GaS (gallium monosulfide) (No. 187), at 300 kelvin by r2SCAN+rVV10 => median group velocity of heat-carrying phonons along the direction of lowest thermal conductivity 1.3 km s⁻¹, median heat-carrier lifetime in the least thermally conductive direction 67 ps
BaErCuSe₃ (No. 63), at 600 kelvin by r2SCAN+rVV10 => median group velocity of heat-carrying phonons along the direction of highest thermal conductivity 1.6 km s⁻¹, median lifetime of phonons carrying heat along the best-conducting direction 5.8 ps
2H-molybdenum(IV) selenide, at 600 kelvin by r2SCAN+rVV10 => median group velocity of heat-carrying phonons along the direction of highest thermal conductivity 2.5 km s⁻¹, median lifetime of phonons carrying heat along the best-conducting direction 14 ps
MoO(PO₄) (No. 9), at 300 kelvin by r2SCAN+U => median group velocity of heat-carrying phonons along the direction of lowest thermal conductivity 2.1 km s⁻¹, median heat-carrier lifetime in the least thermally conductive direction 9.5 ps
CsAgF₃ (No. 140), at 300 kelvin by r²SCAN => median group velocity of heat-carrying phonons along the direction of highest thermal conductivity 2.1 km s⁻¹, median lifetime of phonons carrying heat along the best-conducting direction 2.0 ps
GaCrS₃ (No. 62), at 300 kelvin by r²SCAN => median group velocity of heat-carrying phonons along the direction of highest thermal conductivity 2.3 km s⁻¹, median lifetime of phonons carrying heat along the best-conducting direction 30 ps
CsMgBr3 (P63/mmc), at 300 K by r2SCAN+rVV10 => median group velocity of heat-carrying phonons along the direction of lowest thermal conductivity 1.2 km s⁻¹, median heat-carrier lifetime in the least thermally conductive direction 6.1 ps
Hf₂N₂Se (No. 194), at 600 kelvin by r²SCAN => median group velocity of heat-carrying phonons along the direction of highest thermal conductivity 1.7 km s⁻¹, median lifetime of phonons carrying heat along the best-conducting direction 7.6 ps
ScPS₄ (scandium thiophosphate) (No. 2), at 600 kelvin by r2SCAN+rVV10 => median group velocity of heat-carrying phonons along the direction of highest thermal conductivity 2.5 km s⁻¹, median lifetime of phonons carrying heat along the best-conducting direction 5.1 ps
NaInSe₂ (No. 166), at 300 kelvin by r²SCAN => median group velocity of heat-carrying phonons along the direction of lowest thermal conductivity 1.1 km s⁻¹, median heat-carrier lifetime in the least thermally conductive direction 4.7 ps
PdAuF₅ (No. 2), at 300 kelvin by r²SCAN => median group velocity of heat-carrying phonons along the direction of lowest thermal conductivity 1.2 km s⁻¹, median heat-carrier lifetime in the least thermally conductive direction 4.1 ps
α-BeCl2 (Ibam), at 300 K by r2SCAN+rVV10 => median group velocity of heat-carrying phonons along the direction of highest thermal conductivity 4.6 km s⁻¹, median lifetime of phonons carrying heat along the best-conducting direction 2.4 ps
SrAlGeF (No. 129), at 600 kelvin by r²SCAN => median group velocity of heat-carrying phonons along the direction of lowest thermal conductivity 1.9 km s⁻¹, median heat-carrier lifetime in the least thermally conductive direction 12 ps
Sr₆Mn₅O₁₅ (No. 155), at 300 kelvin by r2SCAN+U => median group velocity of heat-carrying phonons along the direction of highest thermal conductivity 2.5 km s⁻¹, median lifetime of phonons carrying heat along the best-conducting direction 1.1 ps
Zr3Al4C6 (R-3m), at 300 K by r²SCAN => median group velocity of heat-carrying phonons along the direction of highest thermal conductivity 2.9 km s⁻¹, median lifetime of phonons carrying heat along the best-conducting direction 9.2 ps
NaAlMo2O8 (C2/c), at 300 K by r²SCAN => median group velocity of heat-carrying phonons along the direction of highest thermal conductivity 2.0 km s⁻¹, median lifetime of phonons carrying heat along the best-conducting direction 1.8 ps